Simulation summary

We ran DFT (r2SCAN) on the (21-31) surface of Mg6Ni13Rh3Si7 [R3m] (no spin) and found that its surface energy γ is 1.87 J/m².
We ran hybrid DFT (HSE06) on RbCuZrSeS2 [#63] and found that its E_form is -1.39 eV atom⁻¹.
When HgInAlS4 [#82] is calculated with DFT (r2SCAN), the rigidity modulus is 20 GPa and the modulus of elasticity is 50 GPa.
When the (010) surface of ScInF4 [Cmcm] is calculated with DFT (r2SCAN), the surface energy γ is 0.24 J/m².
We ran DFT (r2SCAN) on Si6N7 [#175] and found that its average surface energy of the equilibrium crystal shape is 1.04 J/m², its Wulff area fraction of the main facet family is 78 %, its Wulff shape flatness is 1, its equilibrium crystal shape (ECS) elongation is 2.6, its sphericity of the equilibrium crystal shape is 0.82 and its formation energy E_f of 5 nm NPs is -0.877 eV atom⁻¹.
When ZrGeTe [#129] is calculated with r2SCAN+rVV10, the magnetization M is 0.00 Bohr magnetons per atom.
When antifluorite Li2O is calculated with DFT (r2SCAN), the E_form is -1.98 eV atom⁻¹. In the lab, it shows a formation enthalpy of -143.1 kcal/mol (298.15 K).
We ran DFT (r2SCAN) on ordered K0.25Na0.75MgH3 [#204] and found that its rigidity modulus is 31 GPa and its modulus of elasticity is 74 GPa.
When Ca2CdO3 [#15] is calculated with hybrid DFT (HSE06), the calculated Eg^dir is 3.67 eV and the bandgap calculated with spin–orbit coupling (SOC) is 3.50 eV.
When Ba2AlSbS2 (001) [#62] is calculated with DFT (r2SCAN), the surface energy γ is 0.44 J/m².
We ran DFT (r2SCAN) on Zr3(CN2)N3 [Pmmm] and found that its density is 4.59 g/cm3, its formation energy with respect to competing phases is 163 meV atom⁻¹, its cohesive energy per atom is 6.69 eV atom⁻¹ and its D(EF) is 0.09 per eV per atom.
We ran hybrid DFT (HSE06) on ZnAu2SiS4 [P-42c] and found that its calculated E_gap is 3.79 eV.
We ran r2SCAN+rVV10 on Zn3GaS4Cl [#81] and found that its density is 3.82 g/cm3, its formation energy with respect to competing phases is 19 meV atom⁻¹ and its cohesive energy per atom is 3.41 eV atom⁻¹.
When a neutral Ni monovacancy (V_Ni) in CoNiGe [#194] is calculated with DFT (r2SCAN), the change in total supercell magnetisation on introducing a vacancy is 0.10 μB.
When Tm2YSiO5N [Cc] is calculated with DFT (r2SCAN), the rigidity modulus is 69 GPa and the modulus of elasticity is 180 GPa.
We ran DFT (r2SCAN) on Ti2AgC [#164] and found that its density is 6.30 g/cm3, its formation energy with respect to competing phases is 31 meV atom⁻¹, its cohesive energy per atom is 5.51 eV atom⁻¹ and its D(EF) is 0.41 per eV per atom.
We ran DFT (r2SCAN) on CaLuYO4 [#62] and found that its density is 6.53 g/cm3, its formation energy with respect to competing phases is 39 meV atom⁻¹ and its cohesive energy per atom is 6.77 eV atom⁻¹.
When Mg3ScHf8Ti4N16 [I4/mmm] is calculated with DFT (r2SCAN), the magnetization M is 0.00 Bohr magnetons per atom.
We ran r2SCAN+rVV10 on HgIn2GaSnP5 [P21] and found that its magnetization M is 0.00 Bohr magnetons per atom.
We ran r2SCAN+U on CaMnO4 [#141] and found that its E_form is -1.99 eV atom⁻¹.
When CsLa5Al2N2 [#123] is calculated with DFT (r2SCAN), the E_form is -0.57 eV atom⁻¹.
We ran DFT (r2SCAN) on SrLaZnTaO6 (102) [#4] and found that its surface energy γ is 1.28 J/m².
When the (110) surface of K4Na4Tl3InAl4F24 [P-43m] is calculated with HSE06, as a correction to r2SCAN+rVV10 (remark: about 1.4 eV less on a face of like energy), the IP (HSE06) is 6.04 eV and the E_vac − EC (HSE06) is 0.56 eV.
When BiAs2P7 [#14] is calculated with hybrid DFT (HSE06), the calculated E_gap is 2.31 eV.